Calculated properties

compound, space group, case, theory, remark, electron work function [eV]
FeLiN, "P63mc, hexagonal", "(11-20)-oriented surface, 4.4 Å thick", BLYP, doubtful, 3.10
Mo6C5, "C2/m, monoclinic", "(110)-oriented surface, 4.4 Å thick", r²SCAN+SOC, -, 3.92
GdPt3, Pm-3m, "(111) surface, 9.4 Å film", r²SCAN, -, 4.21
CoTe2, "Pnnm, orthorhombic", "(010)-oriented surface, 9.3 Å thick", GGA-PBE, -, 4.69
TaGe2, -, "(0001) film, about 9 Å thick, with As for the outermost Ge", rSCAN, -, 4.55
MoHfSi, "Pnma, orthorhombic", "(010)-oriented surface, 6.9 Å thick", GGA-PBE, -, 3.54
LaPdGa3, I-4m2, "(100) surface, 8.5 Å film", LDA, -, 3.93
W3NbS4Se4, "Cm, monoclinic", "two-dimensional (2D) nanosheet, 2 ML", rev-vdW-DF2, -, 5.79
AlSrGeH, "P3m1, trigonal", "(11-20)-oriented surface, 6.4 Å thick", optB88-vdW, -, 4.16
ZnCu4, "I4/m, tetragonal", "(110)-oriented surface, 8.2 Å thick", RPBE, -, 4.08
MoSnS2Se2, "Cm, monoclinic", "two-dimensional (2D) nanosheet, 2 ML", PBE+D3(BJ), -, 5.47
Ti2ZrN3, "P-3m1, trigonal", "(10-10)-oriented surface, 8.0 Å thick", GGA-PBE, -, 4.02